{"compound": "TiAuIn2", "space_group": "P4/mmm", "system": "Cd substituting for In, 1 in 16", "method": "r2SCAN+SOC", "density of states within about 0.4 eV of the Fermi level [states/eV per atom]": 0.543}
{"compound": "Ni3CuAl4", "space_group": "Pmmm", "system": "Au substituting for Cu, 1 in 4", "method": "hybrid DFT (HSE06)", "density of states within about 0.4 eV of the Fermi level [states/eV per atom]": 0.246}